Computed values

rhombohedral InAgSeTe [R3m, #160]
functional: r2SCAN+D3(BJ)
remark: doubtful: it includes the strain energy of another functional's geometry
heat of formation: -0.4 eV/atom

rhombohedral Na2CsP [R3m, #160]
functional: hybrid DFT (HSE06)
remark: doubtful: it includes the strain energy of another functional's geometry
heat of formation: -0.3 eV/atom

orthorhombic RhIrMo2 [Pmm2, #25]
functional: hybrid DFT (HSE06)
remark: doubtful: it includes the strain energy of another functional's geometry
heat of formation: -0.3 eV/atom

cubic TaZr3N [Pm-3m, #221]
functional: DFT (r2SCAN)
heat of formation: -0.7 eV/atom

trigonal MoVN2 [P312, #149]
functional: PET-OMat-S (machine-learned potential)
heat of formation: -0.8 eV/atom

Ga4AsSb3 [P3m1]
functional: DFT (r2SCAN)
heat of formation: -0.3 eV/atom

hexagonal Ni6HfGe [P-6m2, #187]
functional: SCAN+rVV10
heat of formation: -0.3 eV/atom

rhombohedral ZnSb2Se [R3m, #160]
functional: rVV10
heat of formation: -0.2 eV/atom

monoclinic ordered In0.5Al0.25Ga0.25Sb0.25As0.75 [Cm, #8]
functional: hybrid DFT (HSE06)
heat of formation: -0.4 eV/atom

rhombohedral AgAsSe2 [R3m, #160]
functional: LAK
heat of formation: 0.0 eV/atom
experiment: AgAsSe2 (phase not stated): formation enthalpy -54.4 kJ/mol (298 K, EMF)

tetragonal B4P2AsSb [P-4m2, #115]
functional: MS0
heat of formation: -0.1 eV/atom

rhombohedral Hf3S5Se [R3, #146]
functional: DFT-LDA
heat of formation: -1.6 eV/atom

triclinic AlGaMgSe2STe [P1, #1]
functional: DFT-LDA
remark: doubtful: it includes the strain energy of another functional's geometry
heat of formation: -0.8 eV/atom

trigonal CuYTe2 [P-3m1, #164]
functional: PET-MAD-S 1.6 (machine-learned potential)
heat of formation: -1.0 eV/atom

tetragonal ordered ScW0.5Mo0.5 [P4mm, #99]
functional: DFT-LDA
heat of formation: 0.0 eV/atom

Lu2S3 [P21/m]
functional: DFT (PBEsol)
heat of formation: -2.0 eV/atom

rhombohedral Ga2MgTe4 [R-3m, #166]
functional: DFT (r2SCAN)
remark: doubtful: it includes the strain energy of another functional's geometry
heat of formation: -0.6 eV/atom

rhombohedral Ir3CoSb4Se4 [R3, #146]
functional: MS-PBEl
heat of formation: -0.4 eV/atom

Na2YAgI2Br4 [P1]
functional: DFT (PBEsol)
heat of formation: -1.5 eV/atom

tetragonal NiMo [P4/mmm, #123]
functional: hybrid DFT (HSE06)
heat of formation: 0.2 eV/atom

tetragonal InPtRhZr [I-4m2, #119]
functional: DFT (r2SCAN)
heat of formation: -0.9 eV/atom

rhombohedral Ga2Zn2MgO6 [R3m, #160]
functional: r2SCAN+D3(BJ)
remark: doubtful: it includes the strain energy of another functional's geometry
heat of formation: -2.1 eV/atom

monoclinic InLiNa4O4 [C2, #5]
functional: GAM
remark: doubtful: it includes the strain energy of another functional's geometry
heat of formation: -1.2 eV/atom

trigonal TiTaN2 [P321, #150]
functional: PET-OMAD-S (machine-learned potential)
heat of formation: -1.5 eV/atom